Simulation summary

| Formula | Space group | Case | Theory | Remark | Result |
|---|---|---|---|---|---|
| Zr at the Σ5 (001) twist boundary in body-centred cubic Mo | - | solute coverage of one atom per 0.99 nm² | RPBE | the same calculation in r2SCAN missed its lab check | impurity segregation energy from substitutional solution in bulk molybdenum, energetically most favourable site (negative if bound) -0.55 eV |
| VC | Fm-3m | O migration by the interstitial mechanism, at rest O takes a site of C and pushes that atom out, under 1 bar each of H2O and H2, as if the solution stayed dilute and no compound formed | PBEsol + harmonic transition-state theory on rescaled r²SCAN geometries and vibrations | not checked against measurements; run without spin, though r2SCAN would give the crystal moments; a lower path may have been missed | log10 P (permeability in atoms/m/s, T = 100 °C) -66.9; log10 P (permeability in atoms/m/s, T = 400 °C) -27.6; log10 P (permeability in atoms/m/s, T = 800 °C) -9.3 |
| gas-phase dissociative ionization e⁻ + MoCl3(OEt) → MoCl2(OEt) + Cl⁺ + 2 e⁻ | - | - | CCSD(T)//ωB97X-D3(BJ) | not checked against measurements | thermochemical threshold at 0 K 16.24 eV |
| sinoite (disilicon dinitride oxide) | - | vacancy–aluminum complex (V_N–Al_Si), lowest-energy configuration for each charge state | DD-r²SCAN | not checked against measurements | trap level E_t − E_v (1-/0) 5.10 eV; pressure dependence of the (0/-1) level above E_V, d(E_T − E_V)/dP 36 meV/GPa; d[E_C − ε(0/-1)]/dP 27 meV/GPa |
| post-reaction complex of the abstraction IrCl3 + SiCl3 → IrCl2 + SiCl4 in the gas phase | - | spin quartet | ωB97X-D3(BJ) | - | entropy difference ΔS vs. free reactants (298 K, 1 bar) -150.9 J/(mol K); Hirshfeld group charge Q of the atoms originating from the first reactant -0.11 e; fragment spin population of reactant 1 3.00 |
| amorphous SiO2 with 4.1 OH groups/nm² | - | surface O atom (bonded to Si, and to Sb of the adsorbate; 0.3 Å below the adsorbate-free surface's top heavy atom; one of 2 alike) beside the adsorbed product of the step O-H* + O-Sb(OEt)2* → (O)2Sb(OEt)* + EtOH (earlier: Sb(OEt)3 binds at O-H and loses OEt as EtOH), surface coverage 0.69 nm⁻² | r²SCAN ΔSCF on r²SCAN+rVV10 geometries | its lab check passed, but had no case like this; one small patch, and a learned potential made the glass; the surface is metastable, as it has a lower form; the product may have lower forms; less sure, as electrons probably drifted into a level that the hole pulls down | O 1s binding energy (referenced to the vacuum level of the adsorbate-free surface, calibrated to one measured line) 537.14 eV; O 1s chemical shift referenced to the substrate's own O 1s line -1.07 eV; ΔBE_final(O 1s) vs. substrate peak -0.50 eV |
| wurtzite GaN with 16.7% Be and 16.7% Hf on the cation sublattice | - | zero stress, one Ga32Be8Hf8N48 special quasirandom structure (SQS) | DFT (r2SCAN) | not checked against measurements | static dielectric constant perpendicular to c at fixed strain 11.14; clamped static relative permittivity along the c axis 14.49 |
| H_i in a-In-Hf-O (In:Hf = 5:1) | - | Δμ = 0 relative to ½H2, E_F = CBM, sample 3 with 155 atoms | DD-PBE0 | a learned potential made the glass; the activation energy is too high, to judge by measurements on In-Ga-Zn oxides | sum of the lowest formation energy and the long-range migration barrier, charge +1 0.61 eV |
| ordered Hf0.5Zr0.5O2 | Pc | scandium–aluminum complex (Sc_Hf–Al_Hf), polar orthorhombic phase, Hf and Zr in alternate (001) planes, charge -1, spin 1/2, about C1 symmetry, nucleus: Hf with 7 O at 2.05 to 2.25 Å, 3.65 Å from the atom with the most spin | PBEsol on HSE06 geometries | this charge is never the stable one; the isotropic part lacks core polarization | A_iso(¹⁷⁷Hf) -8.31 MHz; axial part (A∥ − A_iso)/2 of the ¹⁷⁷Hf hyperfine tensor 0.25 MHz |
| Si-Cl cleavage reaction between the HF2⁻ anion and halogen-etched silicon in aqueous media (cluster model: Si(SiH3)3-Cl) | - | 1 extra explicit H2O, 1 M etchant, associative mechanism | ωB97M-V/SMD//B3LYP-D4 | this method missed its lab check; with so few waters the barrier may be far off | electronic part (gas phase) of the Gibbs activation barrier at 25 °C -123.4 kJ mol⁻¹; continuum solvation correction ΔΔG_solv to the free-energy barrier at 25 °C 81.2 kJ mol⁻¹; ΔZPVE term in ΔG‡ (25 °C) 8.4 kJ mol⁻¹; thermal enthalpy term in the activation free energy at 25 °C 1.6 kJ mol⁻¹; -TΔS term in the Gibbs free energy barrier at 25 °C 47.3 kJ mol⁻¹ |
| sapphire (aluminium oxide) | - | silicon–magnesium complex (Si_Al–Mg_Al), charge +1, spin 1/2, about C1 symmetry, nucleus: Al with 6 O at 1.85 to 1.95 Å, 1.94 Å from the atom with the most spin | PBEsol on HSE06 geometries | the isotropic part lacks core polarization | ²⁷Al isotropic hyperfine coupling constant -11.2 MHz; b(²⁷Al) = (A_∥ − A_iso)/2 0.54 MHz |
| shorted capacitor of monoclinic (P21/c) Hf0.5Zr0.5O2 (001) between Ni(001) electrodes | - | 8 cation planes thick, ordered alloy, clamped to the polar phase's lattice, twofold axis a along the polar phase's long axis, fcc Ni strained to fit the film, abrupt single-domain model, planes counted from an interface, mean of both sides | r²SCAN+rVV10 | not checked against measurements | DOS at the Fermi level in cation layer 1 0.057 per eV per cation; DOS at the Fermi level in cation layer 2 0.0020 per eV per cation; DOS at the Fermi level in cation layer 3 0.00016 per eV per cation; DOS at the Fermi level in cation layer 4 7.6e-06 per eV per cation |
| unsupported ultrathin film of rutile-phase TiO2 (P42/mnm) consisting of 10 cation planes parallel to (001) | - | 2×2 (84 Å²), 2×[O ⟶ 2 Cl] on each face | r²SCAN+rVV10 | not checked against measurements | mean effective coordination number CN_eff for cation plane 1 from the top surface and its counterpart from the bottom surface 4.4; mean effective coordination number CN_eff for cation plane 2 from the top surface and its counterpart from the bottom surface 4.5; mean effective coordination number CN_eff for cation plane 3 from the top surface and its counterpart from the bottom surface 5.6; mean effective coordination number CN_eff for cation plane 4 from the top surface and its counterpart from the bottom surface 5.7; mean effective coordination number CN_eff for cation plane 5 from the top surface and its counterpart from the bottom surface 5.8 |
| hydrogen-terminated silicon (100)-(2×1) with one hydrogen atom at each end of every dimer | - | band of the antisymmetric Hf-O stretch of O bonded to C and Hf (mixed with the O-C stretch of CH3 bonded to O; one mode per cell) at the reacting site after the step Si-H* + Hf(OMe)4 → Si-Hf(OMe)3* + MeOH, 1.2 nm² surface cell | r²SCAN+rVV10 | the product may have lower forms | mean length of the bonds involved in the stretch 1.905 angstrom; longitudinal interatomic force constant (Cartesian IFC) of the bond 25.4 eV/Å² |
| scission of Mo(CO)6* into Mo(CO)5* and CO* on Si-terminated MoSi2 (112) in its tetragonal form, precovered with 19.4 Mo atoms per nm² | - | supercell area of 1.65 nm² | harmonic transition-state theory on optB88-vdW//rev-vdW-DF2 | the same calculation in rev-vdW-DF2 missed its lab check on clean surfaces' barriers; only an estimate, as no saddle converged; may be too fast, as any rise to the separated fragments isn't counted | log10 of the reactive sticking coefficient at 300 °C 0.0 |
| Ag segregated at the Σ7 (321)[-111] symmetric tilt grain boundary in fcc Rh | - | replacing the least crowded rhodium atom, one solute atom for every 0.81 nm² | DFT (r2SCAN) | this method missed its lab check | energy of the segregated solute minus that of the solute on a substitutional site in bulk Rh -0.22 eV |